With SCAN, we obtain for orthorhombic Al2B2N3P (space group Pmm2, orthorhombic) (under 0.5 GPa) an effective mass of electrons of 0.45 mₑ.
Calculations on orthorhombic HfGeO4 (space group Cmmm, orthorhombic) with GGA-PBEsol yield an effective mass of electrons of 0.32 mₑ.
With GGA-PBEsol, we obtain for monoclinic ordered AlTa0.5Nb0.5O4 (space group Cm, monoclinic) an effective mass of electrons of 1.44 mₑ.
Calculations on Mg4HfSnO8 (space group P2/m) with r²SCAN yield an effective mass of electrons of 0.43 mₑ.
With r²SCAN, we obtain for tetragonal BAlN2 (space group P-4m2, tetragonal) (-1% (001) biaxial strain) an effective mass of electrons of 0.42 mₑ.
Calculations on orthorhombic ordered W0.75Mo0.25S2 (space group Pmm2, orthorhombic) with PBE+D3(BJ) (remark: doubtful) yield an effective mass of electrons of 0.60 mₑ.
Calculations on monoclinic indium gallium aluminum nitride In3GaAl2N6 (space group Cm, monoclinic) (-1.2% (001) biaxial strain) with r²SCAN yield an effective mass of electrons of 0.17 mₑ.
Calculations on Bi2FeAlO6 (space group R-3) (-1% biaxial strain in the (0001) plane) with LDA+U yield an effective mass of electrons of 0.67 mₑ.